| Crystal | Symmetry | Case | Theory | Remark | ⁶⁹Ga principal hyperfine coupling constant (smallest in magnitude) [MHz] | Middle principal value of A(⁶⁹Ga) by magnitude [MHz] | ⁶⁹Ga A-tensor eigenvalue of largest magnitude [MHz] |
|---|---|---|---|---|---|---|---|
| wurtzite gallium(III) nitride | - | F_N-B_Ga complex, charge +1, spin 1/2, about C1 symmetry, nucleus: Ga with 3 N at 1.95 to 1.96 Å, with the most spin | HSE06 | this charge is never the stable one; the isotropic part lacks core polarization | 2189 | 2190 | 2446 |
| β-Ga2O3 | C2/m | W on Ga's site, charge +1, spin 1, on the Ga site with 6 O at a mean 2.00 Å, about C1 symmetry, nucleus: Ga with 6 O at 1.91 to 2.13 Å, 3.13 Å from the atom with the most spin | HSE06 | the isotropic part lacks core polarization | 96.5 | 96.8 | 101 |
| zinc-blende gallium(III) arsenide | F-43m | V_As-Zn_Ga complex, charge -1, spin 1/2, about Cs symmetry, nucleus: Ga with 3 As at 2.51 to 2.64 Å and 1 Ga at 2.88 Å, 3.55 Å from the atom with the most spin, mean of 2 alike | HSE06 | this charge is never the stable one; the isotropic part lacks core polarization | 230 | 238 | 260 |
| 3C-gallium(III) phosphide | - | V_P-Mg_Ga complex, charge -3, spin 1/2, about Cs symmetry, nucleus: Ga with 4 P at 2.35 to 2.38 Å, 4.17 Å from the atom with the most spin, mean of 2 alike | HSE06 | the isotropic part lacks core polarization | 122 | 124 | 143 |
| alpha-aluminum oxide | R-3c | Hf_Al-Ga_Al complex, charge 0, spin 1/2, about C3 symmetry, nucleus: Ga with 3 O at 1.87 Å, part of the defect and with the most spin | HSE06 | this charge is never the stable one; the isotropic part lacks core polarization | 3780 | 3780 | 4002 |
| 4H-silicon carbide | - | Ga_Si-Be_Si complex, 4H polytype, charge 0, spin 1/2, on the hexagonal site of Si and the hexagonal site of Si, about C1 symmetry, nucleus: Ga with 4 C at 1.97 to 2.09 Å, part of the defect, 3.57 Å from the atom with the most spin | HSE06 | not fully relaxed; probably depends on the cell's size; the isotropic part lacks core polarization | -25.6 | -39.8 | -43.8 |
| B1 magnesia | - | H_i-Ga_Mg complex, charge -1, spin 1/2, about C3v symmetry, nucleus: Ga with 1 H at 1.61 Å, part of the defect and with the most spin | HSE06 | this charge is never the stable one; the isotropic part lacks core polarization | 7462 | 7462 | 7516 |